r²SCAN gives TaNbWMo3 [P21/m] a quadrupole coupling size (Nb) of 9.86 MHz, a highest NQR line (Nb) of 1.58 MHz, a field gradient Vzz (W) of -1.61 ×10²¹ V/m² and a field gradient's asymmetry (W) of 0.00.

r²SCAN predicts that YScIrZn [F-43m, no. 216] has an elastic constant (C11) of 156 GPa, an elastic constant (C12) of 89.0 GPa and an elastic constant (C44) of 35.3 GPa.